Relaxed structures from a DFT study of Nb(CH3)3Cl2 adsorbed on Si-terminated NbSi2(10-12) precovered with 16.9 Nb per nm²

They can include metastable forms and reference structures, such as a clean host or a free molecule. Learned potentials proposed many of the starting structures, and made any amorphous part.

A slab (C3Cl2H9Nb54Si60), relaxed in rev-vdW-DF2 with the first 45 atoms held:
128
Lattice="14.3393 0 0 -4.658 10.7008 0 0 0 27.5" pbc="T T F"
Si 10.837 1.617 6
Si 6.56 2.243 6.037
Si -0.275 5.184 6
Si 9.787 5.81 6.037
Si 2.952 8.751 6
Si -1.325 9.377 6.037
Si 13.782 0.504 6.487
Si 2.67 4.071 6.487
Si 5.897 7.638 6.487
Nb 8.364 0.541 6.881
Si 4.105 1.081 6.863
Nb 11.592 4.108 6.881
Si 7.332 4.648 6.863
Nb 0.479 7.674 6.881
Si 10.559 8.215 6.863
Nb 0.284 2.986 7.313
Nb 3.511 6.553 7.313
Nb 6.738 10.12 7.313
Nb 1.702 0.082 7.744
Nb 4.929 3.648 7.744
Nb 8.156 7.215 7.744
Si 9.119 3.031 7.763
Si -1.993 6.598 7.763
Si 1.234 10.165 7.763
Si 12.238 1.901 8.138
Si 1.126 5.468 8.138
Si 4.353 9.035 8.138
Si 6.803 2.023 8.588
Si 2.526 2.649 8.626
Si 10.03 5.59 8.588
Si 5.753 6.216 8.626
Si -1.082 9.157 8.588
Si 8.981 9.783 8.626
Si 9.748 0.911 9.076
Si -1.364 4.478 9.076
Si 1.863 8.045 9.076
Nb 4.331 0.947 9.47
Si 0.071 1.487 9.451
Nb 7.558 4.514 9.47
Si 3.298 5.054 9.451
Nb 10.785 8.081 9.47
Si 6.525 8.621 9.451
Nb 10.589 3.393 9.901
Nb -0.523 6.96 9.901
Nb 2.704 10.526 9.901
Nb 0.894 4.035 10.347
Si -2.814 10.561 10.344
Nb 12.005 0.472 10.357
Si 5.079 3.43 10.375
Si 8.294 6.998 10.358
Nb 4.132 7.613 10.369
Si 8.181 2.299 10.696
Si 11.42 5.872 10.689
Si 0.309 9.443 10.691
Si 2.78 2.438 11.247
Si 12.867 2.992 11.187
Si 6.009 5.99 11.227
Si 1.762 6.572 11.158
Si 9.22 9.53 11.194
Si 4.958 10.147 11.208
Si 8.962 4.822 11.613
Si -2.169 8.376 11.626
Si 5.691 1.283 11.665
Si 10.303 1.944 12.025
Si -0.79 5.497 12.013
Si 2.446 9.064 12.005
Nb 3.553 4.911 12.139
Nb 6.765 8.483 12.135
Nb 0.335 1.344 12.153
Nb 3.34 0.156 12.446
Nb 6.615 3.759 12.444
Nb 9.792 7.278 12.487
Nb 7.963 0.882 12.838
Nb 11.235 4.392 12.782
Nb 0.12 7.943 12.756
Si 12.126 0.332 12.94
Si 1.102 3.958 12.962
Si 4.252 7.435 13.024
Si -4.123 9.756 13.439
Si 7.077 6.305 13.581
Si 3.414 2.702 13.745
Si 1.874 6.452 13.742
Si 12.888 2.819 13.796
Si 4.963 9.96 13.787
Nb 5.537 1.275 14.333
Nb 8.941 4.705 14.252
Nb -2.187 8.243 14.261
Nb -0.672 5.405 14.545
Nb 2.513 9.075 14.532
Nb 10.376 1.859 14.562
Si -0.146 9.702 14.603
Si 10.971 6.121 14.693
Si 7.605 2.683 14.763
Nb 5.324 4.346 14.809
Nb 2.24 0.424 14.911
Nb 13.586 0.682 15.044
Nb 8.872 7.84 15.016
Nb 5.718 7.886 15.119
Nb 0.656 2.763 15.218
Nb 2.422 4.643 15.38
Nb 6.894 10.093 15.399
Nb 3.563 6.737 15.83
Nb 11.597 3.947 15.928
Nb 0.559 7.566 15.896
Nb 8.212 0.487 15.983
Nb 7.101 5.493 16.42
Nb 3.634 2.281 16.454
Nb -1.889 6.7 16.717
Nb 1.058 10.313 16.729
Nb 9.146 3.158 16.781
Nb -1.597 9.31 16.816
Nb 9.668 5.929 16.902
Nb 6.307 2.521 17.02
Cl 1.459 3.3 17.52
Cl 5.392 7.119 17.64
Nb 4.513 4.585 17.75
H 7.517 5.178 18.528
C 6.668 4.414 18.556
C 4.45 2.378 18.681
H 3.653 1.604 18.756
H 7.202 3.461 18.865
H 5.374 1.86 19.057
H 4.187 3.119 19.471
H 6.099 4.727 19.463
H 3.285 6.445 19.548
H 2.442 4.878 19.634
C 3.436 5.355 19.582
H 3.951 5.13 20.534

A slab (C3Cl2H9Nb54Si60), relaxed in rev-vdW-DF2 with the first 45 atoms held:
128
Lattice="14.3393 0 0 -4.658 10.7008 0 0 0 27.5" pbc="T T F"
Si 10.837 1.617 6
Si 6.56 2.243 6.037
Si -0.275 5.184 6
Si 9.787 5.81 6.037
Si 2.952 8.751 6
Si -1.325 9.377 6.037
Si 13.782 0.504 6.487
Si 2.67 4.071 6.487
Si 5.897 7.638 6.487
Nb 8.364 0.541 6.881
Si 4.105 1.081 6.863
Nb 11.592 4.108 6.881
Si 7.332 4.648 6.863
Nb 0.479 7.674 6.881
Si 10.559 8.215 6.863
Nb 0.284 2.986 7.313
Nb 3.511 6.553 7.313
Nb 6.738 10.12 7.313
Nb 1.702 0.082 7.744
Nb 4.929 3.648 7.744
Nb 8.156 7.215 7.744
Si 9.119 3.031 7.763
Si -1.993 6.598 7.763
Si 1.234 10.165 7.763
Si 12.238 1.901 8.138
Si 1.126 5.468 8.138
Si 4.353 9.035 8.138
Si 6.803 2.023 8.588
Si 2.526 2.649 8.626
Si 10.03 5.59 8.588
Si 5.753 6.216 8.626
Si -1.082 9.157 8.588
Si 8.981 9.783 8.626
Si 9.748 0.911 9.076
Si -1.364 4.478 9.076
Si 1.863 8.045 9.076
Nb 4.331 0.947 9.47
Si 0.071 1.487 9.451
Nb 7.558 4.514 9.47
Si 3.298 5.054 9.451
Nb 10.785 8.081 9.47
Si 6.525 8.621 9.451
Nb 10.589 3.393 9.901
Nb -0.523 6.96 9.901
Nb 2.704 10.526 9.901
Nb 12.005 0.472 10.358
Si 5.082 3.434 10.359
Nb 0.898 4.036 10.362
Si 8.291 6.991 10.362
Nb 4.128 7.611 10.356
Si -2.812 10.559 10.362
Si 8.186 2.309 10.691
Si 11.422 5.873 10.693
Si 0.314 9.434 10.684
Si 2.771 2.419 11.237
Si 12.862 2.999 11.195
Si 6.009 5.987 11.23
Si 1.749 6.577 11.172
Si 9.216 9.526 11.188
Si 4.966 10.131 11.199
Si 5.722 1.28 11.622
Si 8.945 4.808 11.634
Si -2.169 8.375 11.629
Si 10.311 1.95 12.025
Si -0.78 5.505 12.033
Si 2.449 9.067 12.008
Nb 3.545 4.914 12.11
Nb 0.313 1.331 12.155
Nb 6.759 8.466 12.155
Nb 3.391 0.164 12.435
Nb 6.578 3.746 12.477
Nb 9.78 7.273 12.493
Nb 7.984 0.868 12.804
Nb 11.229 4.413 12.793
Nb 0.121 7.971 12.78
Si 12.117 0.33 12.943
Si 1.083 3.908 12.981
Si 4.215 7.429 12.982
Si 10.081 9.715 13.469
Si 3.699 2.741 13.604
Si 7.063 6.273 13.594
Si 12.886 2.844 13.787
Si 1.863 6.452 13.77
Si 4.963 9.967 13.773
Nb 5.646 1.202 14.265
Nb 8.931 4.686 14.278
Nb -2.222 8.279 14.261
Nb 2.51 9.054 14.537
Nb 10.41 1.85 14.554
Nb -0.661 5.43 14.574
Si 10.939 6.143 14.711
Si -0.184 9.733 14.664
Nb 2.079 0.432 14.79
Si 7.659 2.618 14.762
Nb 5.439 4.333 14.935
Nb 13.511 0.736 15.073
Nb 8.836 7.835 15.053
Nb 5.652 7.867 15.072
Nb 2.497 4.497 15.215
Nb 0.586 2.804 15.31
Nb 6.868 10.036 15.42
Nb 3.589 6.633 15.807
Nb 11.606 3.965 15.938
Nb 0.523 7.594 15.934
Nb 8.312 0.408 15.974
Nb 3.833 1.972 16.266
Nb 7.137 5.649 16.46
Nb -1.952 6.783 16.717
Nb 9.143 3.157 16.777
Nb -1.63 9.433 16.82
Nb 1.111 10.345 16.766
Nb 6.295 2.452 17.024
Nb 9.651 5.906 16.96
Cl 1.974 3.307 17.513
H 2.788 7.496 17.513
Nb 4.358 4.51 17.858
C 3.125 6.546 18.075
H 2.178 6.131 18.456
Cl 6.25 6.065 18.694
H 3.675 6.991 18.919
H 7.048 2.918 18.978
C 5.931 3.064 19.151
H 5.535 2.118 19.559
C 3.487 4.254 19.927
H 5.93 3.8 19.959
H 2.448 4.611 19.995
H 3.505 3.199 20.244
H 4.096 4.831 20.644

A slab (C3Cl2H9Nb54Si60), relaxed in rev-vdW-DF2 with the first 45 atoms held:
128
Lattice="14.3393 0 0 -4.658 10.7008 0 0 0 27.5" pbc="T T F"
Si 10.837 1.617 6
Si 6.56 2.243 6.037
Si -0.275 5.184 6
Si 9.787 5.81 6.037
Si 2.952 8.751 6
Si -1.325 9.377 6.037
Si 13.782 0.504 6.487
Si 2.67 4.071 6.487
Si 5.897 7.638 6.487
Nb 8.364 0.541 6.881
Si 4.105 1.081 6.863
Nb 11.592 4.108 6.881
Si 7.332 4.648 6.863
Nb 0.479 7.674 6.881
Si 10.559 8.215 6.863
Nb 0.284 2.986 7.313
Nb 3.511 6.553 7.313
Nb 6.738 10.12 7.313
Nb 1.702 0.082 7.744
Nb 4.929 3.648 7.744
Nb 8.156 7.215 7.744
Si 9.119 3.031 7.763
Si -1.993 6.598 7.763
Si 1.234 10.165 7.763
Si 12.238 1.901 8.138
Si 1.126 5.468 8.138
Si 4.353 9.035 8.138
Si 6.803 2.023 8.588
Si 2.526 2.649 8.626
Si 10.03 5.59 8.588
Si 5.753 6.216 8.626
Si -1.082 9.157 8.588
Si 8.981 9.783 8.626
Si 9.748 0.911 9.076
Si -1.364 4.478 9.076
Si 1.863 8.045 9.076
Nb 4.331 0.947 9.47
Si 0.071 1.487 9.451
Nb 7.558 4.514 9.47
Si 3.298 5.054 9.451
Nb 10.785 8.081 9.47
Si 6.525 8.621 9.451
Nb 10.589 3.393 9.901
Nb -0.523 6.96 9.901
Nb 2.704 10.526 9.901
Nb 0.893 4.033 10.349
Si -2.815 10.563 10.346
Nb 12.007 0.47 10.366
Si 5.077 3.426 10.37
Si 8.294 6.997 10.358
Nb 4.131 7.617 10.359
Si 8.185 2.3 10.696
Si 11.423 5.869 10.693
Si 0.313 9.442 10.686
Si 2.777 2.434 11.246
Si 12.863 2.996 11.201
Si 6.003 5.988 11.218
Si 1.756 6.569 11.15
Si 9.222 9.531 11.2
Si 4.958 10.149 11.213
Si 8.961 4.82 11.615
Si -2.163 8.377 11.623
Si 5.694 1.279 11.662
Si 10.308 1.946 12.04
Si -0.787 5.499 12.019
Si 2.452 9.065 12.002
Nb 3.543 4.909 12.129
Nb 6.765 8.478 12.137
Nb 0.327 1.343 12.153
Nb 6.604 3.759 12.444
Nb 3.346 0.158 12.451
Nb 9.808 7.276 12.468
Nb 7.965 0.884 12.834
Nb 11.245 4.396 12.798
Nb 0.123 7.949 12.752
Si 12.12 0.339 12.964
Si 1.101 3.941 12.964
Si 4.229 7.421 13.004
Si -4.084 9.766 13.441
Si 7.034 6.275 13.552
Si 1.924 6.508 13.724
Si 3.426 2.724 13.758
Si 12.893 2.809 13.839
Si 4.986 9.992 13.796
Nb 5.531 1.284 14.324
Nb 8.932 4.722 14.251
Nb -2.178 8.236 14.266
Nb -0.66 5.408 14.549
Nb 2.535 9.097 14.528
Nb 10.383 1.849 14.584
Si -0.129 9.69 14.607
Si 7.606 2.687 14.748
Si 10.956 6.136 14.707
Nb 5.313 4.353 14.839
Nb 2.298 0.459 14.934
Nb 8.797 7.822 14.969
Nb 13.6 0.649 15.053
Nb 5.678 7.874 15.083
Nb 0.679 2.769 15.246
Nb 2.404 4.682 15.329
Nb 6.888 10.043 15.465
Nb 11.558 3.951 15.942
Nb 0.561 7.556 15.882
Nb 8.184 0.497 15.988
Nb 3.582 6.771 15.977
Nb 7.13 5.549 16.322
Nb 3.67 2.192 16.517
Nb -1.854 6.628 16.732
Nb 0.992 10.393 16.744
Nb 9.129 3.254 16.769
Nb -1.656 9.213 16.787
Nb 9.664 6.035 16.925
Nb 6.301 2.534 16.993
Cl 1.685 3.525 17.581
Nb 4.197 4.541 17.707
H 2.829 7.598 17.845
C 3.509 6.779 18.247
C 4.88 1.23 18.475
Cl 6.562 4.613 18.618
H 4.967 0.123 18.736
H 3.822 1.448 18.764
H 4.317 7.304 18.781
H 2.863 6.271 18.983
H 5.464 1.73 19.271
C 3.821 4.07 19.887
H 2.752 3.927 20.122
H 4.368 3.198 20.279
H 4.173 4.944 20.462

A slab (C3Cl2H9Nb54Si60), relaxed in rev-vdW-DF2 with the first 45 atoms held:
128
Lattice="14.3393 0 0 -4.658 10.7008 0 0 0 27.5" pbc="T T F"
Si 10.837 1.617 6
Si 6.56 2.243 6.037
Si -0.275 5.184 6
Si 9.787 5.81 6.037
Si 2.952 8.751 6
Si -1.325 9.377 6.037
Si 13.782 0.504 6.487
Si 2.67 4.071 6.487
Si 5.897 7.638 6.487
Nb 8.364 0.541 6.881
Si 4.105 1.081 6.863
Nb 11.592 4.108 6.881
Si 7.332 4.648 6.863
Nb 0.479 7.674 6.881
Si 10.559 8.215 6.863
Nb 0.284 2.986 7.313
Nb 3.511 6.553 7.313
Nb 6.738 10.12 7.313
Nb 1.702 0.082 7.744
Nb 4.929 3.648 7.744
Nb 8.156 7.215 7.744
Si 9.119 3.031 7.763
Si -1.993 6.598 7.763
Si 1.234 10.165 7.763
Si 12.238 1.901 8.138
Si 1.126 5.468 8.138
Si 4.353 9.035 8.138
Si 6.803 2.023 8.588
Si 2.526 2.649 8.626
Si 10.03 5.59 8.588
Si 5.753 6.216 8.626
Si -1.082 9.157 8.588
Si 8.981 9.783 8.626
Si 9.748 0.911 9.076
Si -1.364 4.478 9.076
Si 1.863 8.045 9.076
Nb 4.331 0.947 9.47
Si 0.071 1.487 9.451
Nb 7.558 4.514 9.47
Si 3.298 5.054 9.451
Nb 10.785 8.081 9.47
Si 6.525 8.621 9.451
Nb 10.589 3.393 9.901
Nb -0.523 6.96 9.901
Nb 2.704 10.526 9.901
Si 5.08 3.432 10.346
Nb 12.009 0.469 10.356
Nb 0.897 4.04 10.354
Si 8.302 6.999 10.363
Nb 4.122 7.603 10.368
Si -2.817 10.55 10.356
Si 8.196 2.312 10.689
Si 11.421 5.883 10.698
Si 0.312 9.433 10.695
Si 2.772 2.415 11.202
Si 12.855 3.009 11.178
Si 6.008 5.99 11.228
Si 1.734 6.59 11.193
Si 9.222 9.524 11.211
Si 4.969 10.125 11.193
Si 5.716 1.265 11.626
Si 8.95 4.826 11.624
Si -2.18 8.375 11.676
Si 10.323 1.93 12.021
Si -0.787 5.526 12.033
Si 2.448 9.061 12.036
Nb 0.3 1.338 12.122
Nb 3.534 4.902 12.09
Nb 6.767 8.474 12.152
Nb 3.357 0.177 12.427
Nb 6.594 3.741 12.441
Nb 9.8 7.282 12.498
Nb 7.992 0.849 12.78
Nb 11.236 4.41 12.787
Nb 0.113 8.006 12.826
Si 12.15 0.3 12.942
Si 0.997 3.897 12.954
Si 4.223 7.397 13.008
Si 3.825 2.722 13.498
Si -4.147 9.805 13.486
Si 7.047 6.303 13.591
Si 12.922 2.849 13.764
Si 1.839 6.455 13.806
Si 4.967 9.939 13.765
Nb 5.708 1.208 14.297
Nb 8.966 4.75 14.277
Nb -2.196 8.377 14.356
Nb 10.449 1.834 14.553
Nb -0.662 5.438 14.563
Nb 2.542 9.048 14.584
Si 7.729 2.647 14.669
Si 11.017 6.175 14.712
Nb 2.219 0.739 14.786
Si -0.149 9.771 14.78
Nb 5.46 4.4 14.9
Nb 8.879 7.841 15.032
Nb 13.557 0.769 15.077
Nb 2.424 4.318 15.05
Nb 5.568 7.823 15.133
Nb 6.917 9.971 15.327
Nb 0.417 2.922 15.559
Nb 3.505 6.475 15.822
Nb 8.337 0.466 15.93
Nb 11.616 3.946 15.923
Nb 0.585 7.564 16.028
Nb 3.979 2.044 16.269
Nb 7.275 5.642 16.311
Nb 9.137 3.176 16.769
Nb 6.385 2.523 16.887
Nb -1.874 6.745 16.866
Nb 9.679 5.927 16.977
Nb -1.557 9.631 17.007
Nb 1.159 10.318 16.978
Cl 2.062 6.712 17.966
H -1.157 5.159 18.238
H 2.678 9.624 18.406
Nb -0.079 8.231 18.759
C -1.086 6.071 18.898
C 1.733 9.7 19.029
H 6.182 0.107 19.142
H -0.189 5.861 19.503
Cl -1.92 9.729 19.464
H -1.951 6.042 19.586
H 2.038 9.355 20.022
C 0.247 7.851 20.968
H 1.133 7.225 21.175
H -0.632 7.346 21.401
H 0.369 8.806 21.506

A slab (C3Cl2H9Nb54Si60), relaxed in rev-vdW-DF2 with the first 45 atoms held:
128
Lattice="14.3393 0 0 -4.658 10.7008 0 0 0 27.5" pbc="T T F"
Si 10.837 1.617 6
Si 6.56 2.243 6.037
Si -0.275 5.184 6
Si 9.787 5.81 6.037
Si 2.952 8.751 6
Si -1.325 9.377 6.037
Si 13.782 0.504 6.487
Si 2.67 4.071 6.487
Si 5.897 7.638 6.487
Nb 8.364 0.541 6.881
Si 4.105 1.081 6.863
Nb 11.592 4.108 6.881
Si 7.332 4.648 6.863
Nb 0.479 7.674 6.881
Si 10.559 8.215 6.863
Nb 0.284 2.986 7.313
Nb 3.511 6.553 7.313
Nb 6.738 10.12 7.313
Nb 1.702 0.082 7.744
Nb 4.929 3.648 7.744
Nb 8.156 7.215 7.744
Si 9.119 3.031 7.763
Si -1.993 6.598 7.763
Si 1.234 10.165 7.763
Si 12.238 1.901 8.138
Si 1.126 5.468 8.138
Si 4.353 9.035 8.138
Si 6.803 2.023 8.588
Si 2.526 2.649 8.626
Si 10.03 5.59 8.588
Si 5.753 6.216 8.626
Si -1.082 9.157 8.588
Si 8.981 9.783 8.626
Si 9.748 0.911 9.076
Si -1.364 4.478 9.076
Si 1.863 8.045 9.076
Nb 4.331 0.947 9.47
Si 0.071 1.487 9.451
Nb 7.558 4.514 9.47
Si 3.298 5.054 9.451
Nb 10.785 8.081 9.47
Si 6.525 8.621 9.451
Nb 10.589 3.393 9.901
Nb -0.523 6.96 9.901
Nb 2.704 10.526 9.901
Nb 0.891 4.029 10.336
Si -2.817 10.552 10.346
Nb 12.006 0.472 10.358
Si 5.082 3.431 10.401
Si 8.293 7.004 10.351
Nb 4.134 7.617 10.368
Si 8.182 2.303 10.689
Si 11.429 5.876 10.673
Si 0.312 9.44 10.684
Si 2.775 2.416 11.231
Si 12.863 2.976 11.181
Si 5.988 5.98 11.245
Si 1.775 6.553 11.16
Si 9.229 9.531 11.195
Si 4.953 10.166 11.203
Si 8.983 4.846 11.575
Si -2.17 8.357 11.634
Si 5.683 1.267 11.668
Si 10.306 1.951 12.026
Si -0.793 5.506 12.009
Si 2.446 9.082 12.023
Nb 6.765 8.492 12.117
Nb 0.327 1.336 12.169
Nb 3.537 4.881 12.214
Nb 3.333 0.112 12.46
Nb 6.671 3.768 12.454
Nb 9.793 7.277 12.481
Nb 0.123 7.941 12.747
Nb 7.957 0.92 12.838
Nb 11.244 4.411 12.77
Si 12.111 0.338 12.947
Si 1.061 3.95 12.918
Si 4.303 7.477 12.996
Si -4.084 9.738 13.447
Si 7.142 6.347 13.514
Si 3.214 2.533 13.738
Si 1.825 6.429 13.73
Si 12.836 2.795 13.796
Si 4.98 10.022 13.77
Nb 8.97 4.66 14.18
Nb 5.466 1.244 14.313
Nb -2.168 8.179 14.288
Nb -0.698 5.37 14.543
Nb 2.53 9.064 14.543
Nb 10.366 1.871 14.574
Si -0.113 9.62 14.632
Nb 5.067 4.069 14.743
Si 10.927 6.1 14.722
Si 7.524 2.696 14.776
Nb 2.316 0.316 15.025
Nb 13.575 0.63 15.025
Nb 8.854 7.846 15.004
Nb 0.647 2.658 15.114
Nb 5.783 8.011 15.096
Nb 2.251 4.527 15.357
Nb 3.76 6.506 15.47
Nb 6.817 10.177 15.543
Nb 8.205 0.492 15.958
Nb 11.591 3.922 15.951
Nb 0.639 7.488 15.967
Nb 7.011 5.314 16.069
Nb 3.48 2.224 16.524
Nb -1.92 6.586 16.725
Nb 1.024 10.448 16.718
Nb 9.046 3.186 16.792
Nb 9.526 5.85 16.882
Nb -1.516 9.157 16.873
Nb 6.225 2.596 17.056
H 1.145 5.58 17.105
C 2.226 5.953 17.259
H 2.192 7.082 17.449
Cl 5.556 6.9 17.466
Nb 4.222 4.617 17.782
H 2.413 5.617 18.321
Cl 2.746 2.771 18.794
C 5.821 3.282 19.102
H 5.706 2.156 19.167
H 6.901 3.522 19.233
C 4.047 5.692 19.804
H 3.59 6.695 19.75
H 5.292 3.657 19.984
H 5.07 5.837 20.192
H 3.481 5.106 20.547
